DFT results

Crystal & System & Functional & Remark & Common logarithm of the fraction of sites occupied by the intact molecule at equilibrium at 400 °C, disregarding reactions \\
\hline
methylated a-SiO$_2$ representing SiOCH, with surface densities of 2.8 nm⁻² for Si-CH$_3$ and 1.4 nm⁻² for OH & MoCl5 adsorbed on a full inhibitor layer of bis(dimethylamino)dimethylsilane (bound by SiMe2(NMe2)2 + H* → SiC4H12N* + C2H7N; 0.7 per nm²), 10 Pa gas pressure, 1.45 nm² cell & transition-state theory on optB88-vdW//r2SCAN+rVV10 & not checked against measurements; one patch of a glass that a learned potential made; the adsorbed precursor is ionized, so this holds only at about one per cell; the slab may have a lower form; with estimated vibrations & -5.8 \\